Computed values

- Ra3Sr3Se2O4 in #2, fixed Ra3Sr3S2O4 cell: HSE06+BSE refractive index at 589 nm with excitons 2.306